Calculated properties

We ran r²SCAN+D3(BJ) on Br incorporated on the S sublattice (Br$_{\mathrm{S}}$) (site 4 of 4) in orthorhombic Ta$_2$NbWS$_8$ (Pmm2, No. 25) (1/32 substitution) and found that its substitution energy is -0.11 eV. When Ge incorporated on the Si sublattice (Ge$_{\mathrm{Si}}$) in monoclinic Y$_4$SiAsS$_2$ (P2/m, No. 10) (1/4 substitution) is calculated with PET-OMAD-S (machine-learned potential), the substitution energy is -0.36 eV.